According to rVV10, rhombohedral C3H12AlN (R3m, No. 160) (at 2 gigapascals) has a volume per atom of 8.2 A^3/atom. At the DFT (r2SCAN) level, LiGaSTe (Cc) shows a θ_D from the mean sound velocity of 246.6 K. According to DFT (r2SCAN), cubic AlCuF4 (P-43m, No. 215) (at 6 gigapascals) has a computed minimum direct energy gap of 1.027 eV. According to PET-OMat-S (machine-learned potential), tetragonal Pd2Ni2GeTi (P4mm, No. 99) has a volume per atom of 14.2 A^3/atom.